Q: What does r²SCAN give for TlFeS$_{2}$ [I$\bar{4}$2d, #122]?
A: The lead of the best altermagnetic order over the best other is 87.8 meV per magnetic atom.

Q: What does r2SCAN+U give for cobalt trifluoride [I4$_{1}$/a, #88]?
A: The lead of the best altermagnetic order over the best other is 7.3 meV per magnetic atom.

Task: estimate the PBE+U result for ZnCo$_{4}$O$_{5}$ [I$\bar{4}$, #82].
Answer: lead of the best altermagnetic order over the best other 0.2 meV per magnetic atom, mean altermagnetic splitting 0.027 eV and largest altermagnetic splitting 0.13 eV

Q: What does r²SCAN give for MgMn$_{2}$(BO$_{3}$)$_{2}$ [P2$_{1}$2$_{1}$2, #18]?
A: The lead of the best altermagnetic order over the best other is 0.7 meV per magnetic atom, the mean altermagnetic splitting is 0.063 eV and the largest altermagnetic splitting is 0.29 eV.

Task: estimate the r2SCAN+U result for CsNiO$_{2}$ [C2/c, #15].
Answer: lead of the best altermagnetic order over the best other -2.4 meV per magnetic atom, mean altermagnetic splitting 0.000 eV, largest altermagnetic splitting 0.00 eV and spin polarisation of a current along its best direction 0.0 %

Q: What does r²SCAN give for iron antimonate [I4$_{1}$md, #109]?
A: The lead of the best altermagnetic order over the best other is 50.9 meV per magnetic atom, the mean altermagnetic splitting is 0.193 eV and the largest altermagnetic splitting is 0.73 eV.

Task: estimate the r2SCAN+rVV10 result for RbMn2Zn2As3 [P4mm].
Answer: lead of the best altermagnetic order over the best other -0.1 meV per magnetic atom, mean altermagnetic splitting 0.206 eV and largest altermagnetic splitting 0.91 eV

Task: estimate the PBE+U result for Ni$_{2}$PtO$_{4}$ [Cmmm, #65].
Answer: lead of the best altermagnetic order over the best other 0.5 meV per magnetic atom, mean altermagnetic splitting 0.056 eV and largest altermagnetic splitting 0.62 eV